DFT results

When P_C (next to 1 Si and 3 Ti) in rhombohedral TiSiC2 [R3m, rhombohedral] (sublattice concentration 1/14) is calculated with r²SCAN, the substitution energy is 1.16 eV.

We ran PBE+D3(BJ) on monoclinic TaMoAs2I2 [Cm, monoclinic] and found that its energy of formation is -0.18 eV per atom.

We ran GGA-PBEsol on cubic Li3TlTe3 [Pm-3m, cubic] (remark: doubtful) and found that its density of states within about 0.4 eV of the Fermi level is 0.371 states/eV per atom.

When N_i^{×} in hexagonal niobium disulphide (NbS2) [P63/mmc, hexagonal] (24-site supercell) is calculated with GFN1-xTB (tight binding), the density of states within about 0.4 eV of the Fermi level is 0.717 states/eV per atom.

When Bi_S (site 1 of 4) in hexagonal gallium(II) sulfide (GaS) [P63mc, hexagonal] (sublattice concentration 1/24) is calculated with PBE+D3(BJ), the lattice constant a is 3.599 Å, the lattice constant c is 31.42 Å, the mean distance from the doped site to its 3 nearest neighbours is 2.746 Å and the change in volume per atom is 2.381 %.

We ran GGA-PBEsol on trigonal Hf2TiC3 [P-3m1, trigonal] and found that its volume is 11.5 Å³ per atom.

We ran LDA on monoclinic GeSn3Si2N8 [Pm, monoclinic] (remark: doubtful: it includes the strain energy of another functional's geometry) and found that its energy of mixing from GeSi5N8 and GeSn5N8 in the Pm structure is 69.26 meV/atom.

When GeSi5N8 [Pm] is calculated with HSE06@PBE, the theoretical band gap is 5.42 eV.

We ran r²SCAN on a (010) film of NiSi2P3 (about 11 Å thick (on the ordered crystal's own axes), with Sb for the outermost P) and found that its density of states within about 0.2 eV of the Fermi level is 0.401 states/eV per atom.

We ran r2SCAN+rVV10 on monoclinic Hf2Sn2S5Se3 [Pm, monoclinic] (remark: doubtful: the gap is so narrow that the bands may be crossed or inverted) and found that its theoretical band gap is 0.04 eV.

We ran HSE06@PBE on rhombohedral MgZnSe2 [R3m, rhombohedral] and found that its theoretical smallest direct gap is 2.635 eV.

We ran GGA-PBE on cubic WMn2Sn [Fm-3m, cubic] and found that its density of states within about 0.4 eV of the Fermi level is 0.517 states/eV per atom.

When the (110) orthorhombic HfSnS4 surface [Imma, orthorhombic] (t_film = 7.8 Å) is calculated with LDA (remark: doubtful: it includes the strain energy of another functional's geometry), the surface energy is 0.59 J/m².

When N_Se (site 1 of 3) in trigonal WMoSSe3 [P3m1, trigonal] (sublattice concentration 1/12) is calculated with vdW-DF2 (remark: doubtful: it includes the strain energy of another functional's geometry), the substitution energy is 0.55 eV.

When trigonal WMoSe2Te2 [P3m1, trigonal] is calculated with rev-vdW-DF2, the theoretical widest gap near the Fermi level is 0.587 eV and the theoretical gap between filled and empty levels is 0.587 eV.

When the (100) face of orthorhombic hafnia (HfO2) [Pca21, orthorhombic] (t_film = 5.2 Å) is calculated with MACE-MPA-0 (machine-learned potential) (remark: doubtful: the cells may differ in a second way, such as a distortion that only some of them made, so their differences needn't come from the stated change), the surface energy is 0.94 J/m².

When In2GaAs3 [P3m1] is calculated with GGA-PBE, the volume is 27.6 Å³ per atom.

When CsRbSnCl6 [F-43m] is calculated with GGA-PBEsol, the density is 3.403 g/cm³, the mean distance to the nearest neighbour is 2.709 Å, the lattice constant a is 10.24 Å, the mean distance from Cs to its 12 nearest neighbours is 3.621 Å and the mean distance from Rb to its 12 nearest neighbours is 3.621 Å.

When W_Cr in hexagonal Rb3Cr2Cl9 [P63/mmc, hexagonal] (sublattice concentration 1/4) is calculated with PET-OMat-S (machine-learned potential), the substitution energy is 2.03 eV.

When a neutral O vacancy (site 3 of 12) in ScAlGa6O12 [P1] (40-atom cell) is calculated with GGA-PBE, the theoretical widest gap near the Fermi level is 2.421 eV and the theoretical gap between filled and empty levels is 2.421 eV.

We ran AM05 on Cd substituting for Al (site 2 of 4) in TiTaAl4 [Amm2] (1 in 24) and found that its density of states within about 0.4 eV of the Fermi level is 0.434 states/eV per atom.

When a neutral O interstitial in Tl3Br2I [P-6m2] (24-atom cell, from the pure elements) is calculated with MACE-MPA-0 (machine-learned potential), the defect formation energy is 0.23 eV.

We ran LDA on a 2D slab of ZrSnS4 and found that its mean distance to the nearest neighbour is 2.533 Å, its height between the outermost atoms is 2.921 Å, its lattice constant a is 3.606 Å, its lattice constant b is 6.336 Å and its mean distance from S to its 3 nearest neighbours is 2.555 Å.

We ran rev-vdW-DF2 on monoclinic SnPt3S2Se6 [P2/m, monoclinic] (remark: doubtful: it includes the strain energy of another functional's geometry) and found that its energy of formation is -0.38 eV per atom.

When B1 germanium carbide is calculated with GGA-PBEsol, the volume is 10.2 Å³ per atom.

When the (11-20) trigonal Cd2HgS2Se surface [P3m1, trigonal] (t_film = 4.3 Å) is calculated with RPBE (remark: doubtful: it includes the strain energy of another functional's geometry), the surface energy is 0.20 J/m².

We ran r2SCAN+SOC on P_C in rhombohedral TiTaC2 [R-3m, rhombohedral] (sublattice concentration 1/14) and found that its density of states within about 0.4 eV of the Fermi level is 0.294 states/eV per atom.

We ran GGA-PBEsol on the (10-10) 2H-aluminium phosphide surface (t_film = 6.7 Å) and found that its theoretical smallest direct gap is 2.038 eV. As measured, bulk AlP (F-43m) has a smallest direct gap of 3.62 eV.

We ran GGA-PBE on the (0001) trigonal Ir2Ni surface [P-3m1, trigonal] (t_film = 12.8 Å) and found that its net moment is 0.25 μB per atom.

We ran r²SCAN on Be substituting for Al (site 2 of 3) in Ga4Al3As7 [Cm] (1 in 6) and found that its theoretical widest gap near the Fermi level is 1.627 eV and its theoretical gap between filled and empty levels is 0.000 eV.

We ran PET-OMat-S+D3(BJ) (machine-learned potential) on the (11-20) B4 magnesium selenide surface (t_film = 6.3 Å) and found that its surface energy is 0.62 J/m².

When cubic palladium diselenide (PdSe2) [Pa-3, cubic] is calculated with optB86b-vdW (remark: doubtful: it includes the strain energy of another functional's geometry), the energy of formation is -0.26 eV per atom.